Computed values

Formula & Symmetry & Theory & Electronic DOS in a window of about ±0.2 eV centered on the Fermi energy [states/eV per atom] \\
\hline
In2BAs3 & P3m1 & DFT (PBE) & 0.060 \\
TiMoN & Cmmm & DFT (PBEsol) & 0.774 \\